DFT results

crystal, symmetry, lab value, method, rigidity modulus [GPa], Young's modulus E [GPa]
Na2NiBeGa4As3, R3m, -, DFT-PBEsol, 33, 82
YAg3S3, R-3, -, DFT (r2SCAN), 10, 29
As2Te2Se, P21/c, -, r2SCAN+rVV10, 12, 30
Nb3Be2Ge2, Immm, -, DFT-PBEsol, 116, 286
PbMoO4, I41/amd, "PbMoO4 (I41/a): shear modulus = 24 GPa, Young's modulus = 66 GPa", DFT (r2SCAN), 16, 46
Cd2Se7O16, P1, -, DFT (r2SCAN), 11, 29
SrTi3N4, R-3m, -, DFT (r2SCAN), 157, 383
NbMo2TcGa3Al17, P312, -, DFT (r2SCAN), 99, 236
RbPO3, P21/c, -, r2SCAN+rVV10, 16, 41
YCuO2, R-3m, -, r2SCAN+U, 36, 98
CdSn2I6, C2/m, -, r2SCAN+rVV10, 10, 25
NdAsSe, Pnma, -, r2SCAN+rVV10, 49, 122
Cs2CuVTe3S, P-1, -, DFT (r2SCAN), 6, 17
ZnSi3ON4, C2/m, -, DFT (r2SCAN), 91, 229
Ca3Mg6Si5, P63/m, -, DFT (r2SCAN), 43, 103
BeB2CN4, I-4, -, DFT (r2SCAN), 359, 811